First-principles data

GGA-PBEsol run on PdTi3Si4 [Pm, No. 6], Bi(Si) (site 4 of 4), x_Bi = 25% finished: density of states N(E) averaged over approximately EF ± 0.4 eV = 0.558 states/eV per atom
RPBE run on Ti5TaC4Si2 [P3m1, No. 156] finished: density of states N(E) averaged over approximately EF ± 0.4 eV = 0.307 states/eV per atom
GGA-PBE run on Ni2FeTi2Zr [P2_1/m, No. 11] finished: density of states N(E) averaged over approximately EF ± 0.4 eV = 0.738 states/eV per atom
GGA-PBEsol run on RhAl3 [Pm-3m] finished: density of states N(E) averaged over approximately EF ± 0.4 eV = 0.307 states/eV per atom
GGA-PBEsol run on ZrNbN2 [Pmma], neutral N vacancy (next to 2 Nb and 4 Zr), 32-atom cell finished: density of states N(E) averaged over approximately EF ± 0.4 eV = 0.406 states/eV per atom
PBE+D3(BJ) run on Pt3SSe5 [P3m1, No. 156], Pt(S)⁰, cell size N_atoms = 36 finished: density of states N(E) averaged over approximately EF ± 0.4 eV = 0.231 states/eV per atom
GGA-PBEsol run on Sn3AgAu2 [P-6m2, No. 187] finished: density of states N(E) averaged over approximately EF ± 0.4 eV = 0.340 states/eV per atom
MS2 run on NiPdGeSi [Pmm2, No. 25] finished: density of states N(E) averaged over approximately EF ± 0.4 eV = 0.276 states/eV per atom
optB86b-vdW run on TaMo [Pm-3m] finished: density of states N(E) averaged over approximately EF ± 0.4 eV = 0.691 states/eV per atom, isotropically averaged Drude plasma energy = 8.066 eV, bulk resistivity × MFP, directional mean = 6.732 10⁻¹⁶ Ω m²
LDA run on NbTi3Zr2 [P-6m2, No. 187] finished: density of states N(E) averaged over approximately EF ± 0.4 eV = 1.357 states/eV per atom
GGA-PBE run on Al2Cu [P-3m1], Li substituting for Cu, under +2% of biaxial strain in the (0001) plane ({111} on the underlying cubic axes), 1 in 9 finished: density of states N(E) averaged over approximately EF ± 0.4 eV = 0.307 states/eV per atom
GGA-PBE run on TiCrC2 [R-3m], neutral Cr vacancy, 28-atom cell finished: density of states N(E) averaged over approximately EF ± 0.4 eV = 0.504 states/eV per atom
r²SCAN run on Y3Sb2As [Immm, No. 71] finished: density of states N(E) averaged over approximately EF ± 0.4 eV = 0.120 states/eV per atom
r²SCAN run on Si2GeSn [P3m1], In substituting for Si (next to 1 Ge and 3 Sn), 25% In finished: density of states N(E) averaged over approximately EF ± 0.4 eV = 0.149 states/eV per atom
GGA-PBEsol run on SnCu4Mg [F-43m, No. 216], In(Mg), 1-in-4 replacement finished: density of states N(E) averaged over approximately EF ± 0.4 eV = 0.179 states/eV per atom
PW91 run on ordered W0.6Mo0.4Si2 [C2/m, No. 12], Al(Si) (site 3 of 5), x_Al = 10% finished: density of states N(E) averaged over approximately EF ± 0.4 eV = 0.208 states/eV per atom